crystal, symmetry, method, result
SnSbTeSe2, P21/m, r2SCAN+rVV10, volume-specific absorption cross-section σ_abs/V of a small sphere in H₂O (400–700 nm) 7.2 μm²/μm³; volume-specific absorption cross-section σ_abs/V of a small sphere in H₂O (700–1350 nm) 3.3 μm²/μm³
Ca10(PO4)6S, "P-3, no. 147", DFT-r2SCAN, average atomic basin volume of calcium from Bader analysis 12.1 Å3; average atomic basin volume of phosphorus from Bader analysis 2.7 Å3; average atomic basin volume of oxygen from Bader analysis 14.8 Å3; average atomic basin volume of sulfur from Bader analysis 33.8 Å3